{"formula": "amorphous HfO2 surface with F at an areal density of 6.7 atoms/nm²", "case": "O atom (bonded to H and C, and to Hf of the surface; donating an H bond to F) of intact adsorbed EtOH, areal coverage of 0.84 per square nanometer", "xc": "r²SCAN ΔSCF on r²SCAN+rVV10 geometries", "remark": "its lab check passed, but had no case like this; one small patch, and a learned potential made the glass; the surface is metastable, as it has a lower form; a bond of the surface opens", "BE(O 1s) relative to E_vac of the surface prior to adsorption (single-line experimental calibration) [eV]": 539.25, "oxygen 1s core-electron binding energy shift (ΔCEBE) from the same level in the substrate [eV]": 3.62, "O 1s initial-state shift vs. the substrate line [eV]": 1.98, "O 1s final-state shift vs. the substrate line [eV]": 1.64}